First-principles data

[DFT (LDA)] HfNbV2C4 [Pmm2], on the lattice of HfNbTi2C4: density of states within about 0.2 eV of the Fermi level = 0.460 states/eV per atom